First-principles data

We ran HSE06 on LiNi7Mo8O32 [C2] and found that its bandgap calculated with the HSE06 hybrid functional is 0.09 eV.